DFT results

W2Mo4AlGa [P1] / r2SCAN / formation energy -0.16 eV per atom
KBaAs [F4̄3m] / r2SCAN / formation energy -0.98 eV per atom
C₂H₆Mg [P2₁/c] / r²SCAN+D3(BJ)-ATM+SOC / formation energy -0.11 eV per atom
ScO₂ (scandium dioxide) [Fm3̄m] / LDA / formation energy -3.00 eV per atom
Zr₈V [I4/mmm] / r2SCAN (remark: not the ground state; doubtful) / formation energy 0.15 eV per atom
Cu₂HgSiO₄ [Pmn2₁] / BEEF-vdW / formation energy -1.20 eV per atom
In4HgTe3 [P2/c] / PBEsol / formation energy -0.22 eV per atom
InGa₃Sb₃As₇ [R3m] / r2SCAN (remark: doubtful: it relaxed to a cell whose proportions differ from the given one's by over 8%) / formation energy -0.09 eV per atom
YScIn₆ [P4/mmm] / WC / formation energy -0.42 eV per atom
SrPt2AlGe [P4/nmm] / PBEsol / formation energy -0.89 eV per atom
MnFe₂PdNi₂ [P4mm] / HSE06 (remark: doubtful: it relaxed to a cell whose proportions differ from the given one's by over 8%) / formation energy -0.32 eV per atom
CaNi5Se6 [C2/m] / PET-OMat-S (machine-learned potential) / formation energy -0.41 eV per atom
Pb₂HfO₄ [I4/mmm] / HSE06 / formation energy -2.09 eV per atom
Ti₃InN [Pm3̄m] / MS2 (remark: doubtful: it includes the strain energy of another functional's geometry) / formation energy -0.93 eV per atom
TaMoW4 [C2/m] / PET-MAD-S 1.6 (machine-learned potential) / formation energy -0.04 eV per atom
Fe₅PtPdNi [Amm2] / PBEsol / formation energy -0.02 eV per atom
CaMg₂Pt [Cmcm] / r2SCAN / formation energy -0.68 eV per atom
InPd₄BiSb₂ [P1] / LDA (remark: doubtful: it includes the strain energy of another functional's geometry) / formation energy -0.36 eV per atom
Cd₂HgZn₂Te₅ [I4̄m2] / AM05 / formation energy -0.26 eV per atom
Ba₂CaNAs [P4/mmm] / PET-OMat-S (machine-learned potential) / formation energy -0.78 eV per atom
K₂MgGeS₄ [I4̄2m] / r2SCAN / formation energy -1.25 eV per atom
CaSrPBr [R3m] / HSE06 / formation energy -1.71 eV per atom
Cs₂CuAsCl₆ [Fm3̄m] / MACE-MPA-0 (machine-learned potential) (remark: doubtful: it relaxed to a cell whose proportions differ from the given one's by over 8%) / formation energy -1.29 eV per atom
In₃GaSe₃S [Cm] / r2SCAN (remark: doubtful: it includes the strain energy of another functional's geometry) / formation energy -0.67 eV per atom